First-principles data

r²SCAN-D4//ωB97X-D3(BJ) run on the gas-phase dissociative electron attachment e⁻ + GeH3Cl → GeH2Cl + H⁻ (remark: not checked against measurements) finished: reaction threshold energy from thermochemistry at 0 K = 2.70 eV
ωB97M-V//ωB97X-D3(BJ) run on TiF2Cl⁺ formation from gas-phase TiF3Cl (e⁻ + TiF3Cl → TiF2Cl⁺ + F + 2e⁻) (remark: not checked against measurements) finished: reaction threshold energy from thermochemistry at 0 K = 14.83 eV
CCSD(T)//ωB97X-D3(BJ) run on gas-phase ion-pair formation e⁻ + SnMeEt → SnMe⁺ + C2H5⁻ + e⁻ (remark: not checked against measurements) finished: reaction threshold energy from thermochemistry at 0 K = 9.20 eV
PBE0-D3(BJ)//ωB97X-D3(BJ) run on CrI(g) + e⁻ → Cr(g) + I⁻(g) (remark: not checked against measurements) finished: reaction threshold energy from thermochemistry at 0 K = -0.37 eV
PBE0-D3(BJ)//ωB97X-D3(BJ) run on electron-impact ion-pair formation from gas-phase Fe(NO) giving Fe⁺ + NO⁻ (remark: not checked against measurements; a ground state's spin is unsure) finished: reaction threshold energy from thermochemistry at 0 K = 8.82 eV
PBE0-D3(BJ)//ωB97X-D3(BJ) run on the gas-phase dissociative electron attachment e⁻ + GeF(NH2)3 → GeF(NH2)2⁻ + NH2 (remark: not checked against measurements) finished: reaction threshold energy from thermochemistry at 0 K = 1.64 eV
r²SCAN-D4//ωB97X-D3(BJ) run on gas-phase DEA reaction CoH2F + e⁻ → CoH2 + F⁻ (remark: not checked against measurements; a ground state's spin is unsure; a species has a lower, rearranged form) finished: reaction threshold energy from thermochemistry at 0 K = 0.48 eV
B2GP-PLYP-D3(BJ)//ωB97X-D3(BJ) run on gas-phase dissociative electron attachment e⁻ + Hf(NMe2)2(OiPr) → Hf(NMe2)2⁻ + OiPr (remark: not checked against measurements) finished: reaction threshold energy from thermochemistry at 0 K = 5.18 eV
PBE0-D3(BJ)//ωB97X-D3(BJ) run on dissociative attachment process e + RuOCl3 → O + RuCl3⁻ in the gas phase (remark: not checked against measurements) finished: reaction threshold energy from thermochemistry at 0 K = 0.42 eV
CCSD(T)//ωB97X-D3(BJ) run on the gas-phase ion-pair formation e⁻ + PhEt → C8H9⁺ (SMILES C[CH]c1ccccc1) + H⁻ + e⁻, parent molecule: ethylbenzene (remark: not checked against measurements) finished: reaction threshold energy from thermochemistry at 0 K = 9.82 eV
r²SCAN-D4//ωB97X-D3(BJ) run on dissociative electron attachment to gas-phase Si2H6 yielding SiH3⁻ + SiH3 (remark: not checked against measurements) finished: reaction threshold energy from thermochemistry at 0 K = 1.74 eV
B2GP-PLYP-D3(BJ)//ωB97X-D3(BJ) run on gas-phase IrF⁺ production via e⁻ + IrF(CO) → IrF⁺ + CO + 2e⁻ (remark: not checked against measurements) finished: reaction threshold energy from thermochemistry at 0 K = 12.39 eV
PBE0-D3(BJ)//ωB97X-D3(BJ) run on the gas-phase dissociative electron attachment e⁻ + Ti(NH2)(NMe2)2 → Ti(NMe2)2⁻ + NH2 (remark: not checked against measurements) finished: reaction threshold energy from thermochemistry at 0 K = 3.73 eV
r²SCAN-D4//ωB97X-D3(BJ) run on the gas-phase dissociative ionization e⁻ + PhEt → C8H9⁺ (SMILES C[CH]c1ccccc1) + H + 2 e⁻, parent molecule: ethylbenzene finished: reaction threshold energy from thermochemistry at 0 K = 10.28 eV
ωB97M-V//ωB97X-D3(BJ) run on gas-phase dissociative ionization e⁻ + InCl3(NCMe) → InCl2(NCMe)⁺ + Cl + 2 e⁻, NCMe: acetonitrile (remark: not checked against measurements) finished: reaction threshold energy from thermochemistry at 0 K = 10.63 eV
CCSD(T)//ωB97X-D3(BJ) run on gas-phase dissociative ionization e⁻ + SiHMe(OEt)2 → SiH(OEt)2 + CH3⁺ + 2 e⁻ (remark: not checked against measurements) finished: reaction threshold energy from thermochemistry at 0 K = 13.87 eV
ωB97M-V//ωB97X-D3(BJ) run on the gas-phase dissociative electron attachment e⁻ + Co(CO)(NO)(OH2) → Co(CO)(NO)⁻ + H2O (remark: not checked against measurements; spin-contaminated) finished: reaction threshold energy from thermochemistry at 0 K = -0.76 eV
ωB97M-V//ωB97X-D3(BJ) run on AsO⁺ formation from gas-phase AsOF (e⁻ + AsOF → AsO⁺ + F + 2e⁻) (remark: not checked against measurements) finished: reaction threshold energy from thermochemistry at 0 K = 13.17 eV
PBE0-D3(BJ)//ωB97X-D3(BJ) run on the gas-phase dissociative electron attachment e⁻ + Ni(CO)2(PMe3) → Ni(CO)2⁻ + PMe3 (remark: not checked against measurements; the double hybrid and the other functionals disagree) finished: reaction threshold energy from thermochemistry at 0 K = 0.93 eV
ωB97M-V//ωB97X-D3(BJ) run on the gas-phase dissociative electron attachment e⁻ + Ru(PhEt)(C4H6) → Ru(C4H6)⁻ + PhEt, PhEt: ethylbenzene, ligand: butadiene (remark: not checked against measurements) finished: reaction threshold energy from thermochemistry at 0 K = 2.83 eV
ωB97M-V//ωB97X-D3(BJ) run on the gas-phase ion-pair formation e⁻ + SiEt(OMe) → Si(OMe)⁺ + C2H5⁻ + e⁻ (remark: not checked against measurements) finished: reaction threshold energy from thermochemistry at 0 K = 9.28 eV
ωB97M-V//ωB97X-D3(BJ) run on reaction AsH2(CH=CH2)(g) + e⁻ → AsH2(g) + C2H3⁻(g) (remark: not checked against measurements) finished: reaction threshold energy from thermochemistry at 0 K = 2.32 eV
B2GP-PLYP-D3(BJ)//ωB97X-D3(BJ) run on gas-phase ion-pair formation e⁻ + GaMe(nPr) → Ga(nPr)⁺ + CH3⁻ + e⁻ (remark: not checked against measurements) finished: reaction threshold energy from thermochemistry at 0 K = 8.71 eV
PBE0-D3(BJ)//ωB97X-D3(BJ) run on gas-phase dissociative ionization e⁻ + Nb(NtBu)H3 → Nb(NtBu)H2⁺ (rearranged) + H + 2 e⁻ (remark: not checked against measurements; a ground state's spin is unsure) finished: reaction threshold energy from thermochemistry at 0 K = 9.74 eV
r²SCAN-D4//ωB97X-D3(BJ) run on gas-phase ion-pair formation e⁻ + AlCl2(NEtMe) → AlCl(NEtMe)⁺ (rearranged) + Cl⁻ + e⁻ (remark: not checked against measurements) finished: reaction threshold energy from thermochemistry at 0 K = 8.09 eV
B2GP-PLYP-D3(BJ)//ωB97X-D3(BJ) run on gas-phase DEA reaction CH2FCHF + e⁻ → CH2FCH + F⁻, parent molecule: 1,2-difluoroethyl radical (remark: not checked against measurements; a ground state's spin is unsure) finished: reaction threshold energy from thermochemistry at 0 K = 1.81 eV
B2GP-PLYP-D3(BJ)//ωB97X-D3(BJ) run on gas-phase dissociative ionization e⁻ + ZrCp2 → ZrCp + Cp⁺ + 2 e⁻ (remark: not checked against measurements; a ground state's spin is unsure) finished: reaction threshold energy from thermochemistry at 0 K = 13.29 eV
r²SCAN-D4//ωB97X-D3(BJ) run on the gas-phase ion-pair formation e⁻ + TaCl(NMe2) → TaCl⁺ + NMe2⁻ + e⁻ (remark: not checked against measurements; a ground state's spin is unsure) finished: reaction threshold energy from thermochemistry at 0 K = 11.21 eV
r²SCAN-D4//ωB97X-D3(BJ) run on the gas-phase dissociative electron attachment e⁻ + SnCl2(NCMe) → SnCl2⁻ + MeCN, NCMe: acetonitrile (remark: not checked against measurements) finished: reaction threshold energy from thermochemistry at 0 K = -1.02 eV
ωB97M-V//ωB97X-D3(BJ) run on the gas-phase dissociative electron attachment e⁻ + TiCl4(OMe2) → TiCl3(OMe2)⁻ + Cl (remark: not checked against measurements; far from the other functionals) finished: reaction threshold energy from thermochemistry at 0 K = 1.27 eV
PBE0-D3(BJ)//ωB97X-D3(BJ) run on gas-phase dissociative ionization e⁻ + MeNO2 → CH2NO2⁺ (rearranged) + H + 2 e⁻, parent molecule: nitromethane finished: reaction threshold energy from thermochemistry at 0 K = 13.41 eV
ωB97M-V//ωB97X-D3(BJ) run on gas-phase dissociative ionization e⁻ + InMe2(SiH3) → InMe(SiH3) + CH3⁺ + 2 e⁻ (remark: not checked against measurements) finished: reaction threshold energy from thermochemistry at 0 K = 12.43 eV